Simulation summary

LaY in P63/mmc | PET-OMAD-S (machine-learned potential) | E_form 0.1 eV per atom
Hf2ZrW3N6 in P3 | DFT (LDA) | electronic density of states near the Fermi level (within about 0.4 eV) 0.161 states/eV per atom
ScAlO3 perovskite in Pnma, (001) surface, 9.9 Å film | DFT-PBE | ionization energy 6.3 eV
trigonal Co2NiSi6(11-20) surface in P-3m1, 3.8 Å thick | DFT (LDA) | work function Φ 4.9 eV
Ta3Ti in Cmmm, (010) surface, 9.3 Å film | revPBE (remark: doubtful: it includes the strain energy of another functional's geometry) | surface energy 2.1 J/m2
orthorhombic MoReS4 in Pmma, isolated sheet, 2-layer-thick film | PBE+D3(BJ) | work function Φ 4.4 eV
α-SnS(010) surface, 6.0 Å thick | DFT (r2SCAN) | computed band gap 1.0 eV; vs measured: bulk SnS (Pnma): band gap 1.1 eV
orthorhombic ordered Ge0.5Si0.5O2 in P2_12_12, substitutional Al impurity at the Ge site (AlGe), 1 out of 4 | DFT-PBE (remark: doubtful: the moment doesn't fit the electron count, so bands are partly filled on this k-mesh) | net μ_spin per cell 0.874 Bohr magnetons | maximum atom-resolved spin moment 0.079 Bohr magnetons
AuPdZn2 in Fm-3m | DFT-PBE | unit cell dimension a 6.249 angstrom | ρ_calc 11.82 g/cm³ | average nearest-neighbor distance ⟨d_NN⟩ 2.706 angstrom | separation of the closest pair of atoms 2.706 angstrom
Cu3In2AlO6, thin (100)-oriented layer, film thickness ~14 Å, plane indexed on the ordered lattice, Se replacing the outermost O atoms | DFT-PBEsol | work function Φ 4.7 eV
cubic S in Pm-3m | r²SCAN+D3(BJ) | electronic density of states near the Fermi level (within about 0.2 eV) 0.423 states/eV per atom | average Fermi velocity 15.58 10⁵ m/s
GeSb2Te4, isolated sheet | DFT-PBEsol (remark: doubtful) | ionization energy 4.5 eV